Compound & Space group & Case & Method & Remark & Result \\
\hline
AlI3 on the Al-terminated (100) surface of NiAl & - & - & RPBE//rev-vdW-DF2 & the same calculation in rev-vdW-DF2 missed its lab check; some starts fell apart, so it may be short-lived & adsorption energy E_ads (negative = bound) -1.82 eV; E_f [reference phases: Al(s), HI(g), H2(g)] -4.50 eV \\
solid Mo(C12H10N3)2(NtBu)2 (C12H10N3 has SMILES c1ccc(N=N[N-]c2ccccc2)cc1) & - & molecular crystal, space group P21/c, 4 formula units per primitive cell & r2SCAN-D4//rev-vdW-DF2 & the same calculation in rev-vdW-DF2 missed its lab check on differences between like compounds & static-lattice sublimation energy 165.5 kJ mol⁻¹; estimated sublimation enthalpy ΔH_sub at 298 K (static ΔE_sub − 2RT) 160.5 kJ mol⁻¹; D4 term of the sublimation energy excluding zero-point and thermal effects 119.0 kJ mol⁻¹ \\
bare Ge(100) with asymmetric dimers in a p(2×2) arrangement & - & reaction H2O → OH* + H* (dissociative adsorption), 1.28 nm² cell & r2SCAN+rVV10 & this method missed its lab check on barriers & forward reaction barrier from the adsorbed state 0.76 eV; apparent barrier referenced to separated reactants 0.11 eV; activation energy for the back reaction 1.19 eV \\
Pca2₁ Hf0.5Zr0.5O2 with Sr on 6.25% and W on 6.25% of the cation sites & - & stress-free, one quasi-random Hf14Zr14Sr2W2O64 cell & r2SCAN+rVV10 & not checked against measurements & K_VRH 194 GPa; Hill-averaged shear modulus 100 GPa \\
V_O–N complex near the a-HfO2/a-In3GaZn2O8 interface & - & 0.0 Å into the amorphous HfO2 from interface 2 & r2SCAN & one site in one model; includes a wider rearrangement of the stack; the same calculation in HSE06 missed its lab check & thermodynamic transition level ε(+2/-1) relative to the valence band maximum of amorphous In3GaZn2O8 1.11 eV \\
yttrium interstitial in amorphous AlN & - & charge +1, mean over cells & HSE06 on r2SCAN geometries & not checked against measurements; a learned potential made the glass; a lower path may be missing & activation barrier for moving 10 Å from the ground-state site 4.36 eV \\
rhombohedral LaAlO3 & R-3c & Mg–vacancy defect pair (MgAl–VO), charge +1, atom: Al with 5 O at 1.77 to 1.87 Å, 2.1 Å from the defect & r2SCAN & - & ground-state Bader charge of Al 2.48 e; shift in the QTAIM atomic charge of Al from its value in the defect-free crystal -0.04 e \\
V2N & P-31m & Cd in solid solution, rich limits set by the pure elements or spontaneous vacancies, ignoring other compounds & PBEsol on r2SCAN geometries & not checked against measurements & equilibrium activation energy for diffusion by the interstitial mechanism, relative to its most stable site (V-rich limit) 4.90 eV; equilibrium activation energy for diffusion by the interstitial mechanism, relative to its most stable site (N-rich limit) 6.58 eV \\
uncovered (110) face of tungsten & - & C atom (bonded to H and 2 C, and to W of the surface; one of 4 alike) of intact adsorbed MgCp2, coverage 0.88 per nm² & RPBE ΔSCF on r2SCAN+rVV10 geometries & its lab check passed, but had no case like this; partly dissociated, with a bond stretched by over 18% & C 1s core-level binding energy (CLBE, Fermi-level reference, aligned to one measured peak) 283.81 eV \\
freestanding (210)-oriented brookite (Pbca) TiO2 film 4 cation layers thick & - & indexed on a 9.2 × 5.4 × 5.1 Å cell, with 7 H2O taken up on each face per 73 Å² cell & r2SCAN+rVV10 & not checked against measurements & tensile surface stress along the 5.12 Å in-plane lattice vector (compression negative) 0.09 N/m; in-plane surface stress normal to the 5.12 Å lattice vector (positive = tensile) 0.44 N/m; surface shear stress magnitude along the 5.12 Å cell vector 0.00 N/m \\
amorphous SiO2 surface model (OH coverage = 4.1 nm⁻²) & - & band of the rock of CH3 bonded to C (mixed with the twist of CH2 bonded to C and Si; wag of CH2 bonded to C and Si; the higher in wavenumber of 2 such; one mode per cell) at the reacting site before the step O-H* + O-Si(nPr)Cl2* → (O)2Si(nPr)Cl* + HCl (earlier: Si(nPr)Cl3 binds at O-H and loses Cl as HCl), 1.5 nm² cell & rev-vdW-DF2 & such values missed their lab check in r2SCAN+rVV10; one small patch, and a learned potential made the glass & harmonic vibrational frequency 1194 1/cm \\
one C atom replacing Si in the vicinity of the SiO2/4H-SiC(11-20) interface & - & 0.9 Å into the 4H-SiC from interface 1, at a site bonded to 3 C + 1 O & r2SCAN & one site in one model; the same calculation in HSE06 missed its lab check & 0/-1 trap level above the valence band edge of 4H-SiC 2.48 eV \\
shorted FeCAP made of (001)-oriented Pca21 Hf0.5Zr0.5O2 and Pd(111) electrodes & - & 8 cation planes thick, ordered alloy, fcc Pd strained to fit the film, abrupt single-domain model, polarization counted from cubic fluorite & TASK on r2SCAN+rVV10 geometries & the same calculation in r2SCAN+rVV10 missed its lab check; the electrode is strained by up to 5.4%; includes any change in the interface's bonding & change in electron Schottky barrier height on polarization reversal (P away from minus toward the electrode) -0.69 eV \\
ZnEt2 adsorbed on bare tetragonal SrTiO3(001), TiO2-ended & - & coverage 0.83 per nm², intact & r2SCAN+rVV10 & the real surface's reconstruction is left out; at best metastable, as a reacted form is lower in r2SCAN+rVV10 & E_def,surf 0.32 eV; molecular deformation energy on adsorption 0.57 eV; interaction energy (E_int) of the distorted fragments, adsorbate and surface -2.53 eV; non-local dispersion part of the adsorption energy -0.47 eV \\
a-In-Zn-O (cation ratio In:Zn = 1:1) & - & O atom (of a hydroxyl; neighbours Zn at 2.03 Å (which has 5 O), In at 2.27 Å (6 O), In at 2.36 Å (5 O); H at 0.984 Å; 0.98 Å from the defect) at interstitial H (charge +1; as a hydroxyl; nearest metals Zn at 2.5 Å, Zn at 2.6 Å, Zn at 2.6 Å, In at 2.6 Å and In at 2.8 Å), 1 eV broadening, energy scale calibrated to ZnO's measured peak & r2SCAN with a full core hole & such values missed their lab check; a learned potential made the glass & O K-edge onset energy (σ = 0.25 Mb) 533.19 eV; absorption-weighted mean photon energy ⟨E⟩ at the O K edge from 528 to 548 eV 539.42 eV; photon energy of the 1st of 3 absorption maxima at the oxygen K edge 534.9 eV; energy of the 2nd of 3 maxima in the oxygen K-edge X-ray absorption spectrum 536.6 eV; O K-edge XANES peak position (peak 3 of 3) 539.9 eV \\
(10-14) CoCl2 with one additional CoCl2 unit & - & reaction Co* + 2 Cl* + N2H4(g) → CoCl2(N2H4)(g) at the added Co atom (originally bonded to 4 Cl), 1.49 nm² cell & rev-vdW-DF2//r2SCAN+rVV10 & not checked against measurements; its electronic state is in doubt & overall reaction energy, normalised to the number of atoms removed 0.06 eV \\
gaseous BCl(NMe2) & - & name: chloro(dimethylamido)boron & binary-encounter-Bethe (BEB) theory on G0W0 levels//ωB97X-D3(BJ) & not checked against measurements & Maxwellian electron-impact ionization rate coefficient at T_e = 2 eV 4.2e-16 m³/s; Maxwellian electron-impact ionization rate coefficient at T_e = 3 eV 3e-15 m³/s; Maxwellian electron-impact ionization rate coefficient at T_e = 5 eV 1.9e-14 m³/s; Maxwellian electron-impact ionization rate coefficient at T_e = 10 eV 9.5e-14 m³/s \\
wurtzite GaN & P63mc & Li on Ga's site next to Mn on Ga's site, charge -2, Cs symmetry, local vibrational mode: the 6th highest of 8, in a phonon gap & r2SCAN & - & mode kinetic energy fraction on the defect Li 0.31; fraction of the mode's kinetic energy on an N atom 2.01 Å from the defect's Li (larger fraction of 2 such atoms) 0.19; proportion of the vibrational mode's kinetic energy carried by an N neighbour 2.01 Å away from the Li of the defect (lesser share of 2 such neighbours) 0.17; fractional contribution to the mode kinetic energy from a Ga atom in the neighbourhood of the defect 0.07; angle between the c axis and the displacement of the defect Li atom 88 deg \\
β-Si3N4(0001) covered with NH2 (6.0 nm⁻²) and NH (6.0 nm⁻²) & - & band of the rock of NH2 bonded to Si (2 modes per cell) at the reacting site after the step N-H* + Si(nPr)Cl3 → N-Si(nPr)Cl2* + HCl, 1.5 nm² cell & PBEsol & not checked against measurements; the product may have lower forms; rough, from few k-points & total in-plane IR intensity per cell (both components added) 250 km/mol \\
a-Ga-Zn-O (cation ratio Ga:Zn = 1:1) & - & O atom (neighbours Ga at 1.81 Å (which has 4 O), Ga at 1.82 Å (4 O), Zn at 2.03 Å (5 O)), defect-free, quenched sample 5 & r2SCAN & not checked against measurements; a learned potential made the glass & initial-state ΔBE(O 1s) vs. the O mean in the defect-free film -0.14 eV \\
4H-SiC(0001) surface with each topmost Si atom terminated by one H atom & - & etch step (*C)3Si• + SF4(g) → (*C)3SiF + SF3(g) (the dangling bond taking F from SF4), 0.98 nm² cell & transition-state theory on RPBE//r2SCAN+rVV10 & r2SCAN+rVV10 missed its lab check on barriers; on the hexagonally stacked one of this polytype's two terraces; semilocal DFT tends to lower or remove radicals' barriers & decadic logarithm of the barrier-crossing frequency per vacant site in s⁻¹ from the gas at 1 Torr and 25 °C -5.8; decadic logarithm of the barrier-crossing frequency per vacant site in s⁻¹ from the gas at 1 Torr and 250 °C -2.2; decadic logarithm of the barrier-crossing frequency per vacant site in s⁻¹ from the gas at 1 Torr and 600 °C -0.1 \\
a free-standing (110) film of 8 cation layers cut from tetragonal (P42/nmc) Hf0.5Zr0.5O2 & - & indexed on a 3.6 × 3.6 × 5.2 Å cell, Hf and Zr in alternate planes, with 2 × (O replaced by 2 F) on each face per 26 Å² cell & one-shot HSE06 on r2SCAN+rVV10 orbitals and geometries & not checked against measurements; the bare film is only metastable; it may have no barrier to the lower form; only metastable & surface reaction energy for HF on the bare film, per O swapped for 2 F with H2O eliminated (negative if downhill) -2.489 eV; ionisation potential shift relative to the clean slab (measured from the bulk valence band maximum, averaged over the two faces) 0.24 eV \\
the aqueous oxidation of the Si-Si bond of SiF3-SiH2OH (a cluster model of silicon) by HO2⁻ & - & 3 further explicit waters, etchant at 1 mol/L, multistep oxidation & r2SCAN-D4/SMD//B3LYP-D4 & this method missed its lab check & Gibbs free energy barrier at 25 °C (largest rise from the reactants or any preceding minimum, including off-path minima) 45.8 kJ mol⁻¹; base-10 logarithm of the per-bond Eyring rate in s⁻¹ at 25 °C and an etchant concentration of 1 mol L⁻¹ 4.8 \\
wurtzite AlN with Be on 25% of the cation sites and Sn on 25% of the cation sites & - & stress-free, one quasi-random Al24Be12Sn12N48 cell & HSE06 on r2SCAN+rVV10 geometries & this method missed its lab check & calculated bandgap (counting any defect levels) 2.87 eV \\
migration of the N atom deeper into IrSi at its Si-terminated (011) surface & - & axes b < a < c, the most weakly bound atom of an adsorbed layer of 5.1 N atoms/nm² (4 per cell), with the others left on the surface, from its most stable site up to 2.15 Å deep to that 2.15 to 4.3 Å deep & RPBE + harmonic transition-state theory on rescaled rev-vdW-DF2 geometries and vibrations & not checked against measurements; the layer reconstructs the surface, and other reconstructions may be lower; a whole plane shifted sideways, so it may depend on the slab's size; metastable, as a structure with another adatom moved lies lower & decimal logarithm of the rate constant k in reciprocal seconds at 200 °C -3.5; decimal logarithm of the rate constant k in reciprocal seconds at 300 °C -0.6; decimal logarithm of the rate constant k in reciprocal seconds at 400 °C 1.5 \\
α-TeO2 & - & substitutional Ba on the Te site (BaTe) & r2SCAN & - & d_NN(Ba–O) at q = 0 2.52 angstrom; Δr(Ba) from the lattice site, q = 0 0.66 angstrom; d_NN(Ba–O) at q = -2 2.56 angstrom; Δr(Ba) from the lattice site, q = -2 0.63 angstrom \\
step NH2* + O* → NH* + OH* on Mo5Si3(110) with Si termination & - & - & harmonic transition-state theory on rev-vdW-DF2 & this method missed its lab check on barriers & 200 °C forward rate constant per site at unit coverages, log10(k/s⁻¹) -5.7; 300 °C forward rate constant per site at unit coverages, log10(k/s⁻¹) -2.4; 400 °C forward rate constant per site at unit coverages, log10(k/s⁻¹) -0.1; log₁₀(k_−1/s⁻¹), reverse step, per site with θ = 1 for each reacting adsorbate, T = 300 °C 1.7 \\
WO2(OH)-NHWO2OH + H3PO4 reaction in water (W–N cleavage, cluster model of an oxidized W nitride surface) & - & 3 further explicit waters, etchant at 1 mol/L, an alternative to the lowest path found, a path on which the metal first binds the new group & ωB97M-V/SMD//B3LYP-D4 & this method missed its lab check; the metal has fewer neighbors than in many solids, so may react far more easily than its film; the metal may hold too few waters; ωB97M-V's barriers on metals are below measured ones; forms with a further bridge, which can be much lower, were left out & Gibbs energy of activation at 25 °C taken as the largest increase from the reactants or any preceding minimum 38.8 kJ mol⁻¹ \\
heavily Be-doped 4H-SiC (P6_3mc) with 6.25% substitution on the Si sublattice (3.0×10²¹ cm⁻³) & - & periodic array of neutral dopants, site beside 4 C (hexagonal), at the undoped r2SCAN lattice, site symmetry 3m, no spin-orbit coupling & TASK on r2SCAN geometries & not checked against measurements; another form is close in energy, and other methods may prefer it; its carriers are neither clearly free nor bound; the valence band edge is ill-defined & calculated minority-spin in-gap impurity band centroid above the valence band edge 0.26 eV; calculated bottom of the in-gap minority-spin impurity band, measured from the valence band maximum -0.37 eV; calculated highest energy of the dopant-induced gap band in the minority spin channel with respect to the VBM 0.70 eV; occupation of the minority-spin impurity band in the band gap 6 %; Be character of the minority-spin in-gap impurity band 9 %; contribution from the neighbours of Be to the impurity band in the band gap (minority spin) 60 % \\
MoP & P-6m2 & B migration by the interstitial mechanism, in the fastest direction, along [001], under 1 bar each of B2H6 and H2, as if the solution stayed dilute and no compound formed & r2SCAN + harmonic transition-state theory & not checked against measurements & log10 P (permeability in atoms/m/s, T = 100 °C) -15.6; log10 P (permeability in atoms/m/s, T = 400 °C) 3.6; log10 P (permeability in atoms/m/s, T = 800 °C) 12.7 \\
reaction Ru(Me-amd)2(CO)2* → Ru(Me-amd)(CO)2* + Me-amd* on Ru(0001) precovered with 1.9 Me-amd per nm² & - & 1.59 nm² cell, Me-amd: N,N'-dimethylacetamidinate & harmonic transition-state theory on optB88-vdW//rev-vdW-DF2 & the same calculation in rev-vdW-DF2 missed its lab check on clean surfaces' barriers; may be too fast, as any rise to the separated fragments isn't counted & log₁₀ of the forward rate constant k_f (s⁻¹) at 200 °C 9.5; log₁₀ of the forward rate constant k_f (s⁻¹) at 300 °C 10.4; log₁₀ of the forward rate constant k_f (s⁻¹) at 400 °C 10.9; log10 of the reactive sticking coefficient at 300 °C, neglecting site blocking by the layer 0.0 \\
SiCl4(ads) → SiCl3(ads) + Cl(ads) on Si-terminated PtSi(011), axes b < a < c, at an Pt precoverage of 10.1 nm⁻² & - & 1.58 nm² cell & r2SCAN+rVV10//rev-vdW-DF2 & not checked against measurements; the surface itself rearranges; an adsorbed state may be short-lived & reaction energy relative to isolated adsorbed species, without coadsorbate interactions -2.15 eV \\